Calculated properties

Calculations on ZrSiC2 (space group P3m1) (biaxial ε∥ = +1.2%, (0001) plane) with PBEsol on HSE06 bands + SOC (remark: doubtful) yield a hole mobility at 300 K (normal to the strained plane) of 77.87 cm²/(V s). Calculations on ZrAuIn intermetallic (space group F-43m) (biaxial ε∥ = -2.25%, (111) plane) with PBEsol on HSE06 bands + SOC (remark: doubtful) yield a hole mobility at 300 K (normal to the strained plane) of 70.56 cm²/(V s).